At the HSE06 ΔSCF level, the mean line of the regular Si atoms inside the amorphous SiO2 on the channel's lower face in a stack of ZrO2/SiO2 on Si(001) (remark: one small model of the interface; the frozen core made Si's shifts 12% too large in test molecules; includes this model's interface dipole) shows a Si 2p core-level shift with respect to the mean binding energy in the silicon interior of 3.90 eV.
According to RPBE//rev-vdW-DF2, the reaction CH3OH* → CH2OH* + H* on Rh(111) precovered with 9.9 CO per nm² (1.01 nm² cell) (remark: not checked against measurements) has a reaction energy with each species adsorbed separately of 0.74 eV.
At the LAK on r2SCAN geometries level, an O atom (bonded to 4 In at 2.15 to 2.47 Å) in In-Ga-Zn oxide (amorphous, 2:1:1 metal atomic ratio) (quenched sample no. 7, free of defects) (remark: such values missed their lab check; a learned potential made the glass) shows a C_Q(¹⁷O) of -1.39 MHz.
According to HSE06 on r2SCAN geometries, an O atom (bonded to 3 Ga; 2.42 Å from the defect) at an O vacancy holding one H (charge -1; as H on metal; the missing O was bonded to 3 Ga; nearest metals Ga at 1.3 Å, Ga at 1.6 Å, Ga at 2.6 Å, Ga at 3.5 Å and Ga at 3.5 Å) in amorphous-phase Ga2O3 (remark: such values missed their lab check; a learned potential made the glass; metals trap two of the electrons, and in HSE06 such forms are almost never as stable as charge +1) has a C_Q(¹⁷O) of 6.18 MHz.
At the ωB97M-V//PBE0-D3(BJ) level, the gas-phase reaction InH2(nPr) → InH3 + propene (remark: not checked against measurements) shows a ΔH‡_298K for a single step of 135.4 kJ mol⁻¹, a G_TS − G_reactants at 298 K and 1 bar, single step of 140 kJ mol⁻¹, a G_TS − G_reactants at 500 K and 1 bar, single step of 142 kJ mol⁻¹ and a G_TS − G_reactants at 700 K and 1 bar, single step of 144 kJ mol⁻¹.
According to LAK on r2SCAN geometries, a Ga atom (bonded to 4 O; to 5 O without the defect; 2.48 Å from the defect) at interstitial H (charge -1; as a hydroxyl; nearest metals Ga at 2.4 Å, Ga at 2.5 Å, In at 2.7 Å, In at 2.7 Å and Ga at 2.7 Å) in amorphous In-Ga oxide (In:Ga = 1:1) (remark: such values missed their lab check; a learned potential made the glass; metals trap two of the electrons, and in HSE06 such forms are almost never as stable as charge +1; includes a lasting rearrangement of the glass) has a ⁷¹Ga NMR quadrupolar coupling parameter C_Q of 18.3 MHz.
At the DD-r2SCAN level, Hg substituting for Mg in rocksalt MgO (minimum-energy configuration at every charge state) (remark: not checked against measurements) shows a donor level (0/1+) above E_v of 1.94 eV, a pressure coefficient of ε(+1/0) − E_V of 10 meV/GPa and a pressure coefficient of the energy separation from the (+1/0) level up to the CBM of 55 meV/GPa.
According to DFT-PBEsol, Al substituting for Ga in cubic GaAs (charge-neutral) has a direction-independent on-site spring constant k of aluminum of 9.7 eV/Å².
According to ωB97X-D3(BJ), the reactant complex of the gas-phase reaction HfCpCl3 + Si(OH)2(OSiH3)2 → Hf(OSi(OH)(OSiH3)2)CpCl2 + HCl (singlet; second reactant: a molecular model of a geminal silanol; surface modeled: silica) has a length of the Hf–Cl bond that is cleaved in the reaction of 2.43 Å, a bond order (Mayer) of the Hf–Cl bond broken on going from reactants to products of 0.92, a length of the H–O bond that is cleaved in the reaction of 0.97 Å, a bond order (Mayer) of the H–O bond broken on going from reactants to products of 0.87, a d(Hf–O) for the bond formed by the reaction of 2.30 Å and a Mayer bond index of the Hf-O bond that the reaction creates of 0.37.
According to r2SCAN+rVV10, the etch step (*Si)2(*SiCl)SiCl + HCl(g) → (*Si)(*SiCl)SiCl2 + *SiH (HCl breaking the Si-Si back bond; biaxially strained by +2%) on Cl-Si(100) surface (2×1, 1 Cl on each dimer atom) (in-plane cell area of 1.23 nm²) (remark: not checked against measurements) has a reactant adsorption energy (negative if bound) of -0.16 eV and a relative energy of the product (separated reactants = 0) of 0.00 eV.
According to scalar-relativistic CCSD(T), a pair of neutral Li and Zn atoms in vacuum (lowest electronic state found, relative to the separated-atom limit) (remark: not checked against measurements) has a potential energy of interaction with the atoms 2.2 Å apart of 0.372 eV, a potential energy of interaction with the atoms 2.4 Å apart of 0.112 eV and a potential energy of interaction with the atoms 2.6 Å apart of -0.012 eV.
At the rev-vdW-DF2 level, the reaction SiCl2F2* → SiCl2F* + F* on Si-terminated MnP-type RhSi(011) (axes b < a < c) (remark: not checked against measurements) shows a reaction energy with each species adsorbed separately of -1.10 eV.
At the PBEsol + Boltzmann transport with a constant mean free path level, orthorhombic YZn3 in Pnma (r2SCAN cell and atomic positions, with c > a > b) (remark: not checked against measurements) shows a relative resistivity change in a transverse magnetic field (orbital effect, averaged over three axes, B times mean free path of 100 T nm) of 2.2 %, a relative resistivity change in a transverse magnetic field (orbital effect, averaged over three axes, B times mean free path of 1000 T nm) of 51 %, an orbital Δρ/ρ (B ∥ I, three-axis average, Bℓ = 100 T nm) of 0.77 % and an orbital Δρ/ρ (B ∥ I, three-axis average, Bℓ = 1000 T nm) of 14 %.
At the HSE06-D3//r2SCAN+rVV10 level, MeSH adsorbed on amorphous SiO2 with 4.1 F per nm² (coverage 0.69 per nm², intact) (remark: not checked against measurements; one small patch, and a learned potential made the glass; the surface is metastable, as it has a lower form) shows an adsorption energy (negative if bound) of -0.44 eV.
According to RPBE//rev-vdW-DF2, the reaction CH2CHC(C)O* + O* → CHCHC(C)O* + OH* on Ru(10-15) has a transition-state energy relative to the separately adsorbed reactants of 2.03 eV.
At the r2SCAN+rVV10 level, the reaction O-H* + WF6 → O-WF5* + HF (first ligand exchange) on hydroxylated monoclinic HfO2(001), with 7.6 bridging OH per nm² (1.06 nm² cell) (remark: this method missed its lab check on barriers; a barrierless path may exist; other bonds change too; the saddle may be that of another motion) shows an activation barrier (from an intermediate) of 0.99 eV, an E(TS) − E(separated reactants) of -0.69 eV and a reverse barrier (from an intermediate) of 1.01 eV.